Computed values

1. Ni(CH3C(O)CHC(CH2)O)* → Ni* + CH3C(O)CHC(CH2)O* on the Si-terminated NiSi2(111) surface: optB88-vdW//rev-vdW-DF2 (remark: this method puts whole depositions too far uphill) reaction energy with each species adsorbed separately 0.18 eV
2. amorphous In-Zn-O with In:Zn = 1:1, In atom (bonded to 5 O; 3.51 Å from the defect) at interstitial H (charge -1; as a hydroxyl; nearest metals Zn at 2.2 Å, Zn at 2.4 Å, In at 2.6 Å, In at 2.6 Å and In at 2.7 Å): HSE06 on r2SCAN geometries (remark: such values missed their lab check, which had only other elements; a learned potential made the glass; metals trap two of the electrons, and in HSE06 such forms are almost never as stable as charge +1; includes a lasting rearrangement of the glass) quadrupole coupling constant C_Q of ¹¹⁵In -62 MHz
3. •N=Si2 center near the interface of Si2N2O on Si(001), 4.6 Å into the amorphous Si2N2O from interface 1, total charge 0, reaction: N• + H2 → N-H + H: HISS (remark: one path at one site in one model; not checked against measurements) E_a,rev 0.62 eV
4. polar orthorhombic (Pca21) ZrO2 with Er on 12.5% of the cation sites and compensating vacancies on 3.12% of the O sites, stress-free, one quasi-random Zr28Er4O62 cell, single domain, axis 1 the long one and 3 along the polarization as counted from fluorite: r2SCAN (remark: not checked against measurements; a more distorted form of the stress-free polar phase is lower) stiffness tensor element c11 332 GPa, stiffness tensor element c22 362 GPa, stiffness tensor element c33 374 GPa, stiffness tensor element c23 129 GPa, stiffness tensor element c13 111 GPa, stiffness tensor element c12 137 GPa
5. one Ni atom on substrate-free monolayer 1H-TaS2 with an isolated O_S point defect in the top S sublayer, where it lands from above: rev-vdW-DF2 Ni Bader charge 0.33 e, Hirshfeld magnetic moment of Ni 0.00 μB, net spin magnetization 0 μB, closest Ni–O distance 1.93 Å, closest Ni–S distance 2.13 Å, closest Ni–Ta distance 2.61 Å
6. amorphous In-Ga-Zn-O (In:Ga:Zn = 1:2:1), In atom (with a share of the trapped electrons; neighbours O at 2.09, 2.12 and 2.21 Å; nearest metal Ga at 2.56 Å; 6.19 Å from the defect) at interstitial H (charge -1; as a hydroxyl; nearest metals Zn at 2.3 Å, Ga at 2.4 Å, Zn at 2.9 Å, In at 2.9 Å and Ga at 3.0 Å): r2SCAN (remark: not checked against measurements; a learned potential made the glass; metals trap two of the electrons, and in HSE06 such forms are almost never as stable as charge +1; includes a lasting rearrangement of the glass; without the cell's charged background, about 0.2 eV higher per unit of positive charge; with the core hole its sign may differ) In 1s binding energy shift in the initial-state approximation, relative to the In mean in the pristine film 0.28 eV, defect-induced initial-state shift in the In 1s binding energy of the same atom 0.48 eV
7. amorphous Ga-Zn-O with Ga:Zn = 1:1, O atom (neighbours Ga at 1.86 Å (which has 3 O), Ga at 1.89 Å (4 O), Zn at 2.02 Å (4 O); 3.23 Å from the defect) at an O vacancy holding one H (charge 0; as H on metal; the missing O was bonded to 2 Ga and 1 Zn; nearest metals Zn at 1.8 Å, Ga at 1.9 Å, Ga at 2.1 Å, Zn at 3.4 Å and Ga at 3.5 Å): r2SCAN (remark: a learned potential made the glass; this form is never the stable one in HSE06) s-channel spin population in the atom's projector augmented-wave sphere 0.005 electrons, p-electron spin moment of the atom within its PAW sphere 0.044 electrons
8. TiCl4 on an initially clean (110) surface of InP, coverage 0.68 per nm², intact: HSE06-D3//r2SCAN+rVV10 (remark: the same calculation in r2SCAN+rVV10 missed its lab check) electronic adsorption energy ΔE_ads, exothermic negative -1.53 eV
9. dissociation of adsorbed Al(CH3)Cl into adsorbed Al(CH3) and Cl on the Al/Co-terminated CoAl(110) surface: rev-vdW-DF2 (remark: this method puts whole depositions too far uphill) reaction energy with each species adsorbed separately -0.30 eV
10. cubic NiAl (nickel monoaluminide) (space group Pm-3m, #221), Co substituting for Ni: PBEsol on r2SCAN geometries (remark: not checked against measurements) E_sol(Co), μ_Co = E_bulk(Co), μ_Ni = E_bulk(Ni) 0.20 eV
11. the gas-phase dissociation CH2F⁺ → CHF + H⁺: ωB97M-V//ωB97X-D3(BJ) (remark: not checked against measurements) ΔE of dissociation at 0 K 8.49 eV
12. Si(110), with one H on each top Si atom, C atom (in C5H9O2; bonded to 3 H and C; one of 2 alike) of reacted acetylacetone (enol) (turned into C5H9O2 (with H from the slab, on Si)), coverage 0.80 per nm²: HSE06 ΔSCF on r2SCAN+rVV10 geometries (remark: other products may be lower) C 1s binding energy (referenced to the vacuum level of the adsorbate-free surface, calibrated to one measured line) 289.50 eV
13. anatase TiO2 with zinc replacing 1 of the titanium atoms and 1 zinc interstitial in every 8 formula units, lowest arrangement found, stress-free, space group P1, the ideal anatase cell's axes a ≤ b: PBEsol (remark: not checked against measurements) unit-cell edge length a 3.806 Å, b 3.899 Å, lattice parameter c 9.467 Å, V/Z 35.12 Å^3, maximum lattice angle deviation from 90° 0.2 degrees
14. bare anatase TiO2(101), ligand transfer O* + SOCl2 → O-SOCl* + Cl*, which hands Cl to a top Ti atom (originally bonded to 5 O), 1.55 nm² cell: r2SCAN+rVV10 r(Cl-Ti) at the TS, bond formed 2.51 Å, r(S-O) at the TS, bond formed 2.09 Å, r(S-Cl) at the TS, bond broken 2.60 Å, lower bound on the imaginary frequency of the first-order saddle point 190 cm^-1
15. gaseous Ge(OH), name: hydroxogermanium: binary-encounter-Bethe (BEB) theory on Hartree-Fock orbitals with an ωB97M-V threshold (remark: not checked against measurements) electron-impact ionization rate constant (Maxwellian EEDF, T_e = 2 eV) 7.3e-16 m³/s, electron-impact ionization rate constant (Maxwellian EEDF, T_e = 3 eV) 3.4e-15 m³/s, electron-impact ionization rate constant (Maxwellian EEDF, T_e = 5 eV) 1.4e-14 m³/s, electron-impact ionization rate constant (Maxwellian EEDF, T_e = 10 eV) 5.2e-14 m³/s
16. Al2O3 on cation-terminated In0.5Ga0.5As(001), O atom (bonded to 3 Al at 1.75 to 1.87 Å; 1.4 Å into the amorphous Al2O3 from the interface) in a stack: PBEsol ΔSCF on HSE06 geometries (remark: atoms' shifts narrowly missed their lab check; one small model of the interface; the alloy is an ordered stand-in) ΔBE(O 1s) vs. the amorphous Al2O3 interior mean -0.71 eV, initial-state O 1s core-level shift with respect to the average line position inside the a-Al2O3 -0.34 eV, ΔBE(O 1s) from final-state screening (vs. a-Al2O3 interior average) -0.37 eV